DFT results

[r2SCAN] Pd3Te2 (R32): cell length a = 6.796 Å, c = 8.067 Å, mass per unit volume = 8.869 g/cm3, ⟨d_NN⟩ = 2.682 Å, minimum atomic pair distance r_min = 2.682 Å [expt.: Pd3Te2 (Rh3Te2 type, Cmcm): density 9.87 g/cm³ (X-ray density, X-ray diffraction)]
[r2SCAN] KAgCO3 (silver potassium carbonate) (Pcca): cell length a = 5.681 Å, b = 10.30 Å, c = 5.875 Å
[r2SCAN] Hg2Ge2P3As (C2): cell length a = 12.41 Å, b = 5.775 Å, c = 5.806 Å
[r2SCAN] RuVNb4 (P4/mmm): cell length a = 3.199 Å, c = 9.658 Å
[r2SCAN] Si3C (P-6m2): cell length a = 3.426 Å, c = 11.96 Å
[PBEsol] NiMn5S8 (I-4m2): cell length a = 6.704 Å, c = 9.484 Å
[r2SCAN] Rb4SeTe (R-3m): cell length a = 5.874 Å, c = 28.77 Å, mass per unit volume = 3.178 g/cm3, ⟨d_NN⟩ = 3.529 Å, mean separation ⟨d⟩ between selenium and its 8 closest neighbors = 3.537 Å
[r2SCAN] Zr2Hf2CN (Cmmm), Se at the N position (Se_N), 1 out of 4: cell length a = 7.729 Å, b = 7.818 Å, c = 3.389 Å, avg. dopant–NN distance (6 neighbors) = 2.513 Å, atomic volume change ΔΩ/Ω_0 = 5.212 %
[PBEsol] Cu3AsS4 (I-42m), Mg at the As position (Mg_As), 1 out of 4: cell length a = 5.221 Å, c = 10.52 Å, avg. dopant–NN distance (4 neighbors) = 2.398 Å, atomic volume change ΔΩ/Ω_0 = 0.582 %
[r2SCAN] Al2ScYN4 (P2/m): cell length a = 5.351 Å, b = 3.124 Å, c = 5.409 Å
[r2SCAN] epsilon-Al8Fe5, In at the Al position (In_Al) (11-fold site), 1 out of 16: cell length a = 8.839 Å, avg. dopant–NN distance (11 neighbors) = 2.738 Å, atomic volume change ΔΩ/Ω_0 = 2.223 %
[r2SCAN] TiWCo3Al3 (P-4m2): cell length a = 3.760 Å, c = 7.687 Å
[r2SCAN] Cr3InMg2S8 (R-3m), P at the S position (P_S) (next to 3 Cr and 1 Mg), 1 out of 16 (remark: not the ground state): cell length a = 7.240 Å, c = 18.28 Å, avg. dopant–NN distance (4 neighbors) = 2.479 Å, atomic volume change ΔΩ/Ω_0 = 0.100 %
[r2SCAN] Ga2Co2Ge (P-3m1), Tl at the Ga position (Tl_Ga), 1 out of 12: cell length a = 3.973 Å, c = 4.968 Å, avg. dopant–NN distance (11 neighbors) = 2.782 Å, atomic volume change ΔΩ/Ω_0 = 2.277 %
[r2SCAN+D3(BJ)] romarchite (tin(II) oxide), Y at the Sn position (Y_Sn), 1 out of 16: cell length a = 3.789 Å, c = 4.691 Å, avg. dopant–NN distance (4 neighbors) = 2.204 Å, atomic volume change ΔΩ/Ω_0 = -2.233 %
[r2SCAN] hexagonal LiO (P63/mmc), Cr substituting for Li (site 1 of 2), 1 in 36: cell length a = 3.092 Å, c = 7.712 Å, avg. dopant–NN distance (6 neighbors) = 1.940 Å, atomic volume change ΔΩ/Ω_0 = 0.251 %
[r2SCAN] Si11C (Pmm2): cell length a = 3.711 Å, b = 11.25 Å, c = 5.249 Å
[r2SCAN] Ag2HgGeSTe3 (Cm): cell length a = 8.903 Å, b = 8.816 Å, c = 7.468 Å
[r2SCAN] lithium niobate-type magnesium titanium trioxide, Ge at the Ti position (Ge_Ti), 1 out of 8: cell length a = 5.058 Å, c = 13.65 Å, avg. dopant–NN distance (3 neighbors) = 1.848 Å, atomic volume change ΔΩ/Ω_0 = -0.919 %
[r2SCAN+D3(BJ)] In3Se4 (C2/m): cell length a = 6.917 Å, b = 4.000 Å, c = 12.98 Å, mass per unit volume = 6.204 g/cm3, ⟨d_NN⟩ = 2.721 Å, mean separation ⟨d⟩ between selenium and its 3 closest neighbors = 2.737 Å
[r2SCAN] Hg4CdS4Te (I-4m2): cell length a = 4.298 Å, c = 29.94 Å, mass per unit volume = 7.031 g/cm3, ⟨d_NN⟩ = 2.597 Å, mean separation ⟨d⟩ between sulfur and its 4 closest neighbors = 2.576 Å
[r2SCAN] GeSi7 (P-4m2): cell length a = 3.870 Å, c = 10.92 Å
[HSE06] AlKC2O6 (R-3): cell length a = 4.702 Å, c = 18.06 Å
[r2SCAN] Ti4TaC5 (I4/m): cell length a = 6.889 Å, c = 4.360 Å